Simulation summary

| Compound | Space group | System | Method | Result |
|---|---|---|---|---|
| W2Re2S5Te3 | P3m1, no. 156 | biaxially strained by +2% in the (0001) plane, cell otherwise fixed | WC | density of states N(E) averaged over approximately EF ± 0.4 eV 0.414 states/eV per atom |
| C4N5S3 | P-1 | at 2 GPa | r²SCAN-L | density of states N(E) averaged over approximately EF ± 0.4 eV 0.168 states/eV per atom |
| Ni4SiGe | Pmn2_1, no. 31 | - | DFT-PBEsol | density of states N(E) averaged over approximately EF ± 0.4 eV 0.437 states/eV per atom; GH 60.31 GPa; isotropic Young's modulus in the Voigt–Reuss–Hill (VRH) scheme 164.8 GPa; VRH Poisson's ratio 0.366; polycrystalline longitudinal elastic wave velocity vl 5.823 km/s; transverse sound velocity vt of the polycrystalline aggregate 2.678 km/s |
| C14 TaCo2 | P6_3/mmc, no. 194 | +1.2% (10-10) biaxial strain | MS-PBEl | density of states N(E) averaged over approximately EF ± 0.4 eV 1.318 states/eV per atom |